Computed values

CrN₂Zr (#123) was studied in DFT-PBE, where its total magnetic moment per atom equals 0.7 μ_B/atom.